{"compound": "Sr2RuPdN (strontium ruthenium palladium nitride)", "space_group": "P4/mmm", "method": "r2SCAN", "width of hyperbolic range [eV]": 0.00, "mean interband ε2 from 800 to 2500 nm": 27}
{"compound": "Sc-Ni-In compound Sc3Ni2In3", "space_group": "P-62m", "method": "r2SCAN", "width of hyperbolic range [eV]": 0.00, "mean interband ε2 from 800 to 2500 nm": 37}
{"compound": "Ba-Mg-Zn compound BaMg7Zn5", "space_group": "Imm2", "method": "r2SCAN", "width of hyperbolic range [eV]": 0.00, "mean interband ε2 from 800 to 2500 nm": 69}
{"compound": "In-Ga compound In2Ga3", "space_group": "R-3m", "method": "r2SCAN", "width of hyperbolic range [eV]": 0.00, "mean interband ε2 from 800 to 2500 nm": 113}
{"compound": "Ba-La-Au compound BaLaAu2", "space_group": "Pmn21", "method": "r2SCAN", "width of hyperbolic range [eV]": 0.00, "mean interband ε2 from 800 to 2500 nm": 36}
{"compound": "Sr-Ir-Pt-Ga compound SrIrPtGa2", "space_group": "P4/nmm", "method": "r2SCAN", "width of hyperbolic range [eV]": 0.00, "mean interband ε2 from 800 to 2500 nm": 31}
{"compound": "tetragonal U3Si", "method": "r2SCAN", "width of hyperbolic range [eV]": 0.00, "mean interband ε2 from 800 to 2500 nm": 85}
{"compound": "Ta-Mo-Cr compound Ta5Mo4Cr", "space_group": "P4/mmm", "method": "r2SCAN", "width of hyperbolic range [eV]": 0.00, "mean interband ε2 from 800 to 2500 nm": 34}